formula	space group	case	theory	surface energy [J/m2]
Ni2Zr	Fd-3m, No. 227	(100) surface, without spin polarization	DFT (r2SCAN)	2.0
Fe6Mn2Ta	Imm2, No. 44	(051) surface	DFT (r2SCAN)	2.5